compound & system & functional & remark & gauche defect count of the molecular tails [per cell] & average number of bonds between adsorbate and surface, N$_{b}$ [per molecule] & mean d(O_mol–Ti_surf) [angstrom] \\
\hline
adsorbate-free rutile-type TiO$_{2}$(110) & ordered monolayer of the carboxylic acid C12H25NO2 (R-COOH → RCOO* + H*, R = 11-aminoundecyl, H* on a surface anion), 3.49 molecules/nm², 2 per cell & rev-vdW-DF2 & sensitive to the slab's thickness; protons moved, so the layer isn't quite the equation's product & 0 & 1.5 & 2.12 \\